First-principles data

compound & symmetry & method & enthalpy of formation [eV/atom] \\
\hline
RuNi$_2$Si$_4$ & R$\bar{3}$m, no. 166 & r2SCAN & -0.34 \\
Co5Ni & Cmmm & r²SCAN+rVV10 & -0.02 \\